Calculated properties

HSE06 on r2SCAN geometries run on gallium zinc oxide (amorphous, 2 Ga per 1 Zn), O atom (neighbours Ga at 1.83 Å (which has 4 O), Ga at 1.84 Å (3 O), Zn at 2.07 Å (5 O); 3.01 Å from the defect) at an O vacancy (charge +1; the missing O was bonded to 3 Ga; nearest metals Ga at 1.8 Å, Ga at 1.8 Å, Ga at 2.6 Å, Ga at 3.5 Å and Ga at 3.5 Å) (remark: not checked against measurements; a learned potential made the glass; this form is never the stable one in HSE06) finished: ¹⁷O Fermi contact term = -52.0 MHz, ¹⁷O hyperfine coupling A_xx (smallest-magnitude principal value) = -41.2 MHz, ¹⁷O hyperfine tensor eigenvalue of second-largest magnitude = -41.4 MHz, principal value of A(¹⁷O) with the largest magnitude = -73.3 MHz
r2SCAN+rVV10 run on pristine W(110), MoCl5 adsorbed on a full inhibitor layer of butylphosphonic acid (bound by BuPO3H2 → PC4H10O3* + ½ H2; 5.4 per nm²), less one molecule per cell,, A = 1.48 nm² per cell (remark: not checked against measurements; the adsorbed precursor is ionized, so this holds only at about one per cell; the reference layer relaxed to a lower form) finished: molecular E_ads, negative for exothermic adsorption = -2.66 eV
transition-state theory with Eckart tunneling on PBE0-D3(BJ)//ωB97X-D3(BJ) run on bimolecular gas-phase exchange VOCl3 + Zn(C2H5)2 → VO(C2H5)Cl2 + Zn(C2H5)Cl (remark: not checked against measurements) finished: log₁₀ of the second-order rate constant (cm³ molecule⁻¹ s⁻¹) in the infinite-pressure limit at 100 °C = -17.3, log₁₀ of the second-order rate constant (cm³ molecule⁻¹ s⁻¹) in the infinite-pressure limit at 200 °C = -16.9, log₁₀ of the second-order rate constant (cm³ molecule⁻¹ s⁻¹) in the infinite-pressure limit at 300 °C = -16.6, log₁₀ of the second-order rate constant (cm³ molecule⁻¹ s⁻¹) in the infinite-pressure limit at 400 °C = -16.4
DFT (r2SCAN) run on amorphous oxide with a metal composition of In:Ga:Zn = 4:1:1, Zn atom (neighbours O at 1.92, 1.98 and 2.06 Å; H at 1.74 Å; nearest metal Zn at 2.74 Å; 1.74 Å from the defect) at interstitial H (charge -1; as H on metal; nearest metals Zn at 1.7 Å, In at 2.3 Å, In at 2.4 Å, In at 2.5 Å and In at 3.0 Å) (remark: not checked against measurements; a learned potential made the glass; usually not the lowest form at this charge; includes a lasting rearrangement of the glass; without the cell's charged background, about 0.2 eV higher per unit of positive charge; with the core hole its sign may differ) finished: initial-state zinc 1s core-electron binding energy minus its mean value in the film without defects = 0.46 eV, initial-state ΔBE(Zn 1s) vs. the same atom without the defect = 0.57 eV
r2SCAN+rVV10//rev-vdW-DF2 run on Mo/N-terminated β-Mo2N(001) covered with atomic carbon, in-plane cell area 1.08 nm² (remark: not checked against measurements; the surface itself rearranges) finished: mean energy of formation per adsorbate from CH4(g) and H2(g) at 6.5 per nm² = 1.14 eV, mean energy of formation per adsorbate from CH4(g) and H2(g) at 7.4 per nm² = 1.25 eV
PBE0-D3(BJ) run on gas-phase reaction GaMe2(NEt2) → GaMe2 + NEt2 finished: d_reactant(Ga-N), leaving ligand = 1.825 angstrom, overall Wiberg-Mayer bond order between the leaving ligand and the rest of the complex = 1.01, relaxed stretching force constant of the bond being broken = 347 N/m, q_Bader(leaving ligand) in the reactant = -0.55 e, D_e (frozen fragment geometries) = 348 kJ/mol
r2SCAN+rVV10 run on Si_Sn point defect in suspended monolayer 1T-SnSe2 (remark: the carrier is lower when delocalised; one charge is never the lowest in HSE06 (negative U); such values missed their lab check) finished: double donor level (2+/1+) above E_v = 0.02 eV, double donor level (2+/1+) below E_c = 1.09 eV, (+2/+1) charge transition level relative to the vacuum level = -6.32 eV, donor level (1+/0) above E_v = -0.42 eV, donor level (1+/0) below E_c = 1.53 eV, (+1/0) charge transition level relative to the vacuum level = -6.76 eV
DFT (r2SCAN) run on amorphous In-Ga-Zn oxide (In:Ga:Zn = 2:2:1), O atom (bonded to 3 In; 2.58 Å from the defect) at interstitial H (charge -1; as H on metal; nearest metals Zn at 1.9 Å, In at 1.9 Å, In at 2.1 Å, In at 3.2 Å and In at 3.3 Å) (remark: such values missed their lab check; a learned potential made the glass; usually not the lowest form at this charge) finished: ¹⁷O quadrupolar coupling constant C_Q = 2.76 MHz, electric-field-gradient (EFG) asymmetry η = 0.80